| Compound | Symmetry | Functional | Result | experiment |
|---|---|---|---|---|
| alpha-Co2P2O7 | P21/c | DFT-HSE06 | electronic permittivity 3.01; refractive index 1.73; birefringence 0.045; reflectance below the gap 0.072; electronic polarisability 11.6 Å³ per formula unit | - |
| Na2O4Pd3 | Immm | DFT-HSE06 | electronic permittivity 5.76; refractive index 2.40; birefringence 0.596; reflectance below the gap 0.170; electronic polarisability 16.1 Å³ per formula unit | - |
| Ag2MnSnS4 | I-4 | DFT-HSE06 | electronic permittivity 5.82; refractive index 2.41; birefringence 0.016; reflectance below the gap 0.171; electronic polarisability 27.8 Å³ per formula unit | - |
| CrGaNiO4 | Imma | r2SCAN+U and HSE06 | electronic permittivity 4.26; ionic permittivity 4.81; refractive index 2.06; birefringence 0.050; reflectance below the gap 0.121; electronic polarisability 8.80 Å³ per formula unit | - |
| P-AuBr | - | r2SCAN and r2SCAN+rVV10 | electronic permittivity 5.82; ionic permittivity 0.95; refractive index 2.41; birefringence 0.348; reflectance below the gap 0.171; electronic polarisability 8.01 Å³ per formula unit | - |
| Ca6TeSe5 | C2/m | r2SCAN and r2SCAN+rVV10 | electronic permittivity 5.27; ionic permittivity 5.85; refractive index 2.30; birefringence 0.001; reflectance below the gap 0.155; electronic polarisability 45.1 Å³ per formula unit | - |
| F6Fe2Mn | P4_2/mnm | DFT-HSE06 | electronic permittivity 2.36; refractive index 1.54; birefringence 0.015; reflectance below the gap 0.045; electronic polarisability 8.41 Å³ per formula unit | - |
| AgF4Fe | Cmcm | DFT-HSE06 | electronic permittivity 2.65; refractive index 1.63; birefringence 0.023; reflectance below the gap 0.057; electronic polarisability 7.00 Å³ per formula unit | - |
| bandylite (BClCuH4O4) | - | r2SCAN and HSE06 | electronic permittivity 2.74; ionic permittivity 3.62; refractive index 1.66; birefringence 0.072; reflectance below the gap 0.061; electronic polarisability 9.36 Å³ per formula unit | refractive index 1.692 (bandylite, at 589 nm, single listed value) |
| O8Sr3Ta2 | C2/c | DFT-HSE06 | electronic permittivity 3.34; refractive index 1.83; birefringence 0.041; reflectance below the gap 0.086; electronic polarisability 20.8 Å³ per formula unit | - |
| In3LaS6 | P2_1/m | DFT-HSE06 | electronic permittivity 7.17; refractive index 2.68; birefringence 0.111; reflectance below the gap 0.208; electronic polarisability 36.4 Å³ per formula unit | - |
| RbUO3 | Pm-3m | r2SCAN+U and HSE06 | electronic permittivity 4.26; ionic permittivity 13.5; refractive index 2.06; birefringence 0.000; reflectance below the gap 0.121; electronic polarisability 10.1 Å³ per formula unit | - |